Formula	Space group	Case	lab value	Method	Remark	Result
Mo3CrN4	R-3m	-	-	PBEsol	-	atomic volume 9.5 Å3/atom
MoSi2Zr2	No. 12	-	-	MACE-MPA-0 (machine-learned potential)	-	B0 168 GPa
HfNb2In	P4/mmm	-	-	PBEsol	without LO-TO splitting	top zone-centre optical mode 214 cm^-1
RhNi7	Fm-3m	-	-	r2SCAN	-	magnetic moment 0.76 μB/atom
vacancy-ordered double perovskite Br6Cs2Te	No. 225	+1.5% strain along the [001] axis, no transverse cell relaxation	-	r2SCAN	doubtful	mh* (harmonic average over directions) 1.699 m_e
GdSn	No. 221	-	-	PBEsol+U	-	atomic volume 26.6 Å3/atom
FeIr4La2Sn3	No. 115	in the La2FeIr4Ge3 lattice	-	r2SCAN	-	elastic stiffness coefficient c13 227.4 GPa; elastic stiffness coefficient c33 336.7 GPa; elastic stiffness coefficient c44 47.15 GPa; largest atomic spin magnetic moment 2.953 μB; Poisson's ratio (Voigt–Reuss–Hill average) 0.407; speed of sound (longitudinal, polycrystalline) 4.850 km s⁻¹
GePtSm	No. 63	-	-	PET-OMat-S (machine-learned potential)	-	B0 98 GPa
face-centered cubic Ar	-	-	electron mass = 0.45 m_e (solid, from Wannier series of methyl iodide impurity, impurity absorption spectra)	LDA	-	effective mass of electrons 0.60 m_e
Ga2In5As2Sb5	R3m	-	-	MACE-MPA-0 (machine-learned potential)	-	atomic volume 32.5 Å3/atom
beta-O	R-3m	-	density = 1.495 g/cm³ (β, crystallographic)	rVV10	-	density 1.504 g/cc; d_min(O–any atom) 1.229 Å
ordered TiS1.5Te0.5	No. 156	-	-	rVV10	-	density of states within about 0.2 eV of the Fermi energy 0.400 states/eV per atom